crystal, space group, system, functional, remark, result
tetragonal cesium superoxide, "I4/mmm, no. 139", -1% isotropic strain within the (001) plane, r2SCAN, -, mean density of states in a window of roughly ±0.2 eV centred on EF 2.285 states/eV per atom; average Fermi velocity 0.952 10⁵ m/s; energy difference ΔE with respect to the unstrained lattice 0.896 meV/atom; average in-plane stress (σxx + σyy)/2 (tensile > 0) -0.624 GPa
Cd3GeS4, "R3m, no. 160", -, PBEsol, -, mean density of states in a window of roughly ±0.2 eV centred on EF 0.105 states/eV per atom
AgMgN, "P6_3/mmc, no. 194", -, r2SCAN, doubtful, mean density of states in a window of roughly ±0.2 eV centred on EF 0.138 states/eV per atom
15R-SiC, R3m, -, PBE, -, mean density of states in a window of roughly ±0.2 eV centred on EF 0.149 states/eV per atom
ReMoO6, "P4mm, no. 99", -, PBE, -, mean density of states in a window of roughly ±0.2 eV centred on EF 0.167 states/eV per atom
Ta2MoC3, "P-3m1, no. 164", -, RPBE, -, mean density of states in a window of roughly ±0.2 eV centred on EF 0.422 states/eV per atom
RuCo, R-3m, on the lattice of RuIr, r2SCAN, -, mean density of states in a window of roughly ±0.2 eV centred on EF 0.943 states/eV per atom; average Fermi velocity 4.360 10⁵ m/s; spin polarization P close to the Fermi level 11.83 %; maximum spin magnetic moment on a single atom 2.079 μB
HfZrW2P4, "Pmm2, no. 25", "under biaxial strain of -2.25% in the (010) plane, other dimensions fixed", r2SCAN, doubtful, mean density of states in a window of roughly ±0.2 eV centred on EF 0.113 states/eV per atom; energy difference ΔE with respect to the unstrained lattice 24.33 meV/atom